diamond cubic Si, Te on a lattice site (Te(Si)), charge +1, spin 1/2, about Td symmetry, nucleus: Te with 4 Si at 2.64 to 2.65 Å, part of the defect, 2.64 Å from the atom with the most spin | DD-PBE0 on HSE06 geometries (remark: probably depends on the cell's size; sensitive to the k-mesh) | net spin on the atom (in its Voronoi cell): 0.020 electrons